[r2SCAN+rVV10] V5MoFe2 (I4/mmm), Cr substituting for Mo, 1 in 4: substitution energy = 0.0 eV
[DFT-PBEsol] pentaniobium trisilicide (Fmmm), Sr-on-Nb substitution (site 1 of 3), 1 in 20: substitution energy = 4.9 eV
[DFT-PBEsol] barium copper zinc oxide (Ba2CuZnO4) (P4/mmm), Ga-on-Zn substitution, 1 in 4: substitution energy = 0.4 eV
[SevenNet-0 (machine-learned potential)] La5Ru3Ga2 (I213), Ge substituting for Ga, 1 in 8: substitution energy = -0.3 eV
[DFT-r2SCAN] BaGa2O4 (Cc), Al substituting for Ga (site 1 of 2), 1 in 8: substitution energy = -2.9 eV
[r2SCAN+rVV10] W2SnS4Se2 (P1), Cl-on-S substitution (site 4 of 4), 1 in 16: substitution energy = -0.1 eV
[TM] niobium(II) sulfide (P-3m1), Mo-on-Nb substitution, 1 in 18 (remark: doubtful: it includes the strain energy of another functional's geometry): substitution energy = 1.3 eV
[DFT-HSE06] Mg2ZnO3 (P42/mmc), Cd substituting for Zn, 1 in 8 (remark: doubtful: it includes the strain energy of another functional's geometry): substitution energy = 1.2 eV
[DFT-HSE06] Sr3Mn2FeO9 (P3m1), Na substituting for Sr (site 2 of 3), 1 in 9 (remark: doubtful: it includes the strain energy of another functional's geometry): substitution energy = 4.9 eV
[r2SCAN+D3(BJ)-ATM] V4C2PS (P-6m2), N substituting for C, 1 in 8: substitution energy = -0.8 eV
[DFT-r2SCAN] Ca-Ru-Zn compound Ca2RuZn3 (R-3m), Li-on-Ca substitution, 1 in 8: substitution energy = 0.2 eV
[PET-MAD-S 1.6 (machine-learned potential)] Pb3S2Te (P-1), Br substituting for Te, 1 in 4: substitution energy = -0.6 eV
[DFT-PBEsol] scandium osmium germanide (Sc4Os7Ge6) (Im-3m), Ti-on-Sc substitution, 1 in 8: substitution energy = 0.4 eV
[r2SCAN+SOC] Rh-Sn compound Rh7Sn (Fm-3m), Sb-on-Sn substitution, 1 in 4: substitution energy = 0.1 eV
[MACE-MPA-0 (machine-learned potential)] yttrium iron platinum germanide (Y2FePt3Ge4) (P-4m2), Ir-on-Pt substitution (4-fold site), 1 in 12: substitution energy = 0.3 eV
[DFT-r2SCAN] L12 Ni3In, Zr-on-Ni substitution, 1 in 24: substitution energy = -0.3 eV